DFT results

| crystal | space group | system | theory | remark | result | observed |
|---|---|---|---|---|---|---|
| La2Sc2Bi2P | I4/mmm | (100) surface, 7.3 Å film | HSE06 | - | theoretical band gap 0.00 eV | - |
| Ac1 H1 O2 (100) surface | P2_1 | thickness t = 17.0 Å | HISS | - | theoretical band gap 4.92 eV | - |
| Br2 Cl4 Lu1 Sc1 | C2 | - | PET-MAD-S 1.6+D3(BJ) (machine-learned potential) | - | volume 28.7 A^3/atom | - |
| alpha-TeO2 | P41212 | Y substituting for Te, 1 in 8 | vdW-DF3-opt2 | doubtful: it includes the strain energy of another functional's geometry | substitution energy -6.00 eV | - |
| ordered Fe2CoSn0.5Si0.5 | P-4m2 | Mn atom occupying a Fe lattice site (13-fold site), sublattice concentration 1/16 | PBEsol | - | substitution energy 0.30 eV | - |
| ZrCrB | P4/nmm | (001) surface, 13.4 Å film | LDA | - | electronic DOS in a window of about ±0.2 eV centered on the Fermi energy 0.729 states/eV per atom | - |
| ordered Sn0.5Ge0.5 | Cm | Bi atom occupying a Ge lattice site (site 4 of 4), sublattice concentration 1/16 | r²SCAN+SOC | - | electronic DOS in a window of about ±0.4 eV centered on the Fermi energy 0.200 states/eV per atom | - |
| Co3 Ni2 Pt1 | P3m1 | - | HSEsol | - | electronic DOS in a window of about ±0.2 eV centered on the Fermi energy 0.328 states/eV per atom; spin polarization near the Fermi level -32.28 %; largest single-site spin moment (m_max) 2.136 μB | - |
| In4P2AsSb | P3m1 | (11-20) surface, 6.4 Å film | HISS | - | ionization potential 5.68 eV | - |
| Cr1 Cu2 Na2 Te4 | C2/m | - | r2SCAN | - | electronic DOS in a window of about ±0.2 eV centered on the Fermi energy 0.296 states/eV per atom; spin polarization near the Fermi level 7.15 %; largest single-site spin moment (m_max) 3.312 μB | - |
| Ag1 Cd1 F6 La1 | P-6 | - | PBEsol | - | volume 13.4 A^3/atom | - |
| Mg1 Pt7 | Fm-3m | - | PBEsol+SOC | - | electronic DOS in a window of about ±0.4 eV centered on the Fermi energy 0.989 states/eV per atom | - |
| Ga1 Pd8 Te2 | P-1 | In atom occupying a Pd lattice site (next to 8 Pd and 3 Te), sublattice concentration 1/24 | PBEsol | - | substitution energy -0.13 eV | - |
| BaSr2Ca4 | P3m1 | neutral Sr-on-Ba antisite, 28-atom cell, from the pure elements | r2SCAN | - | formation energy -0.07 eV | - |
| B1 Hf4 In2 N1 | P-3m1 | C atom occupying a B lattice site, sublattice concentration 1/4 | r²SCAN+SOC | - | electronic DOS in a window of about ±0.4 eV centered on the Fermi energy 0.337 states/eV per atom | - |
| MgGeP2 | I-42d | Si substituting for Ge, 1 in 10 | HISS | - | theoretical largest E_g near the Fermi energy 2.386 eV; theoretical occupied-unoccupied gap 2.386 eV | undoped MgGeP2 (sphalerite, F-43m): band gap 2.0 eV |